Calculated properties

crystal; space group; case; functional; result
ordered Si0.5Sn0.5; P-6m2; -1% biaxial strain in the (0001) plane; TM; atomic volume 26.1 Å^3/atom
TaTi3Au2; Amm2; -; PET-OMAD-S (machine-learned potential); bulk modulus B 146 GPa